HSE06 predicts that As6HfK2O12 (space group #14) has a calculated band gap of 4.52 eV.
r2SCAN+rVV10 gives BrCl5Cs2Sn2 (space group #26) a calculated band gap of 2.50 eV.
DD-r2SCANH with spin-orbit coupling gives Ge2O7Pb2Tl2 (space group #164) a calculated band gap of 4.26 eV.
PBEsol gives C4OsSc3 (space group #71) a calculated band gap of 0.00 eV.
r2SCAN gives B2O10P2Th (space group #13) (non-spin-polarized) a calculated band gap of 5.67 eV.
r2SCAN predicts that CCaN2 (space group #166) has a calculated band gap of 3.95 eV.
r2SCAN+rVV10 gives Cs2SiTe4Zn (space group #121) a calculated band gap of 1.44 eV.
HSE06 predicts that Ra2BiSbO6 (space group Fm-3m) has a calculated band gap of 2.68 eV.